[r2SCAN] KInS2 (P63/mmc): G-modulus = 26 GPa, Young's modulus = 67 GPa
[r2SCAN] Li2MgSnS4 (No. 82), (100) surface plane: specific surface energy = 0.73 J m⁻²
[r2SCAN] Sc3O4Br (No. 63): cell volume per atom = 14.1 A^3/atom
[r²SCANh] La24BiIn7O48 (No. 8): cell volume per atom = 16.5 A^3/atom
[r2SCAN] Ca16AuSi7O32 (Cm) (remark: the magnetic order is undecided): maximum on-site magnetic moment = 0.72 μB, volume magnetization μ0M = 0.04 T, magnetic energy difference ΔE = E_other − EFM (lowest-energy other order) = 0.0 meV per magnetic atom
[r2SCAN] YCoSi (No. 129): cell volume per atom = 17.5 A^3/atom
[PBEsol] Pt3In7 (No. 229): density = 10.94 g cm⁻³, decomposition energy (negative if stable) = -12 meV per atom, Fermi-level density of states = 0.21 per eV per atom
[r2SCAN] ScCoNiSn (F-43m), (110) surface: work function = 4.05 eV
[r2SCAN] Lu2In (P63/mmc), (21-30) surface: specific surface energy = 1.12 J m⁻²
[r²SCAN+rVV10] La6SbBr8 (No. 148): density = 5.42 g cm⁻³, decomposition energy (negative if stable) = 59 meV per atom, E_coh = 4.48 eV atom⁻¹, Fermi-level density of states = 0.47 per eV per atom
[LDA] Hf2MoC3 (No. 164): cell volume per atom = 11.2 A^3/atom
[the study of a defect in HSE06 (in r²SCAN's lattice)] Cu3PSe2S2 (Pmn21), Ru on P's site: depth of the defect donor level from the conduction band edge (HSE06 hybrid functional) = 1.72 eV, EA − E_VBM of the defect (HSE06) = 0.69 eV, deepest defect transition level measured from the nearer of the VBM and CBM (HSE06) = 0.69 eV
[r2SCAN] As2Se5 (Fdd2): formation energy from the elements = -0.07 eV atom⁻¹
[r2SCAN] NaCaYCdF8 (Pmmm), (111) surface: IP = 8.56 eV
[PBEsol] TaZn3 (No. 221), (110) surface plane: specific surface energy = 2.31 J m⁻²
[r²SCAN+rVV10] alpha-zirconium disulfate: formation energy from the elements = -2.10 eV atom⁻¹; vs measured: formation enthalpy = -2217.1 kJ/mol, or -2.089 eV/atom (298 K)